Simulation summary

Within HSEsol, a 2D sheet of NiO2 [P63mc, no. 186] (1 monolayer) is found to have a calculated smallest direct gap of 3.211 eV. A (010)-oriented surface of CdGePAs [Cc, no. 9] (12.4 Å thick) was studied in PBEsol+D3(BJ), where its calculated smallest direct gap equals 1.042 eV.